DFT results

Formula & Symmetry & Case & Method & Ionization potential [eV] & experiment \\
\hline
Bi$_2$O$_2$Se & No. 139 & (101) slab, 7.4 Å film & HSE06@PBE & 5.30 & Bi2O2Se (I4/mmm): ionisation energy 5.1 eV (n-type, valence band level) \\
intermetallic BaSrBi & No. 44 & (010) slab, 5.3 Å film & DFT-PBE & 0.27 & - \\